DFT results

optB88-vdW//rev-vdW-DF2 run on the reaction MoBr4* + Al* → MoBr3* + AlBr* on Mo(110) precovered with 14.3 Al per nm², 1.12 nm² cell (remark: the same calculation in rev-vdW-DF2 missed its lab check on clean surfaces' barriers; it may split as it lands) finished: activation energy relative to the separately adsorbed reactants = 0.33 eV
optB88-vdW//rev-vdW-DF2 run on elementary step CH3OH* + F* → CH3O* + HF* on Ir(100) (remark: the same calculation in rev-vdW-DF2 missed its lab check; a lower minimum lies just before the saddle; the top lies below the separated reactants or products) finished: activation energy relative to the separately adsorbed reactants = -0.06 eV
r²SCAN+rVV10//rev-vdW-DF2 run on reaction of adsorbed TiF2 with adsorbed hydrogen to form adsorbed TiF and adsorbed HF on Si/Ti-terminated C54-TiSi2(131), with cell axes ordered a < b < c (remark: the same calculation in rev-vdW-DF2 missed its lab check) finished: activation energy relative to the separately adsorbed reactants = 2.71 eV
rev-vdW-DF2 run on reaction Hf(NH2)F3* + H* → Hf(NH2)F2* + HF* on the Hf/N-terminated HfN(100) surface (remark: this method missed its lab check; a lower path, on which other bonds change too, may exist; freeing the products takes more than this barrier; a much lower path may exist; the saddle is mainly another motion than the bond's breaking; a reactant or product has no intact minimum) finished: activation energy relative to the separately adsorbed reactants = 3.08 eV
RPBE//rev-vdW-DF2 run on MoF6* + SiI3* → MoF5* + SiFI3* on Si-terminated h-MoSi2(10-11) (remark: the surface itself rearranges; an adsorbate has partly split; a much lower path may exist; only an estimate, as no saddle converged; further bonds break past the saddle) finished: activation energy relative to the separately adsorbed reactants = 1.46 eV
rev-vdW-DF2 run on reaction RuCp2* + H* → Ru(Cp)* + CpH* on Al/Ru-terminated RuAl(110) (remark: this method missed its lab check; the path may rise further; a lower path, on which other bonds change too, may exist; only an estimate, as no saddle converged) finished: activation energy relative to the separately adsorbed reactants = 1.07 eV
rev-vdW-DF2 run on Al(CH3)2Cl* + CuCl* → Al(CH3)2Cl2* + Cu* on Al/Cu-terminated η2-CuAl(001) (b < c < a setting) (remark: this method missed its lab check) finished: activation energy relative to the separately adsorbed reactants = 0.86 eV
RPBE//rev-vdW-DF2 run on the reaction RhCp(CO)2* + O* → Rh(CO)2* + cyclo[CH(O)CHCHCHCH]* on Rh(100) (remark: an adsorbate's ring lies on the surface, and has nearly left its metal; the path's real top is probably higher; only an estimate, as no saddle converged) finished: activation energy relative to the separately adsorbed reactants = 1.11 eV
optB88-vdW//rev-vdW-DF2 run on reaction HI* + O* → OH* + I* on Si-terminated ZrSi2(021) (axes c < a < b) (remark: the same calculation in rev-vdW-DF2 missed its lab check) finished: activation energy relative to the separately adsorbed reactants = 0.25 eV
RPBE//rev-vdW-DF2 run on reaction RuCl2(CO)3* + O* → RuCl2(CO)2* + CO2* on Ru(0001) precovered with 10.1 O per nm², 1.59 nm² cell (remark: the barrier may be too high, as the path starts above the reactants' lowest state; the barrier may be too low, as DFT didn't follow the whole path; a lower path may have been missed; DFT didn't follow the whole path) finished: activation energy relative to the separately adsorbed reactants = 2.08 eV
RPBE//rev-vdW-DF2 run on the reaction Ta(CH3O)3(NH)* + H* → Ta(CH3O)2(NH)* + CH3OH* on N-terminated ε-TaN(10-11) (remark: a lower path, on which other bonds change too, may exist; only an estimate, as no saddle converged) finished: activation energy relative to the separately adsorbed reactants = 1.87 eV
RPBE//rev-vdW-DF2 run on NH3* + I* → NH2* + HI* on Al-terminated D0₂₃-ZrAl3(110) finished: activation energy relative to the separately adsorbed reactants = 2.01 eV